DFT results

At the r²SCAN+rVV10 level, monoclinic As1 O5 V1 (C2/m) shows an enthalpy of formation of -1.87 eV per atom.
According to the Bethe-Salpeter equation (on r²SCAN's bands), monoclinic Hg2 O4 S1 (C2) has a BSE-calculated electron–hole binding energy of the lowest-lying spin-singlet exciton of 0.475 eV, an E(first bright exciton) − E(S1) of 0.000 meV, a total oscillator strength f_tot of the first bright exciton of 0.81 per nm³, a polarization-maximized oscillator strength of the lowest bright excitonic transition of 2.4 per nm³ and a singlet–triplet energy gap ΔEST of 441.5 meV.
According to r²SCAN, orthorhombic F1 Na1 O6 W2 (Imma) has a theoretical density of 6.22 g cm⁻³ and a cohesive energy of 5.79 eV per atom.
According to r²SCAN, orthorhombic Cd1 In1 Sr1 (Pnma) has a theoretical band gap Eg of 0.00 eV.
At the r²SCAN level, tetragonal O6 S1 U1 (P4₂/m) shows a static εr of 6.3.
At the r²SCAN level, Ho2AlSn2 (P4/mbm) shows a volume of 24.7 A^3/atom.
According to r²SCAN, LaRhIn5 (P4/mmm) has an intraband plasma energy at the r2SCAN level of 4.74 eV, a r2SCAN square-wire resistivity ρ (w = 8 nm, T = 300 K) of 28.2 uOhm cm, a phonon contribution to the resistivity at 77 K (Ziman formula, r2SCAN meta-GGA) of 2.70 uOhm cm, a phonon-limited (1/ρ)(dρ/dT) at T = 300 K from r2SCAN of 0.35 % per K, a τ_Drude (300 K, r2SCAN) of 15.9 fs and an electrical resistivity anisotropy ratio (max/min) of 1.51.
According to r²SCAN, russellite Bi₂WO₆ has a CBM effective mass of 1.73 m_0.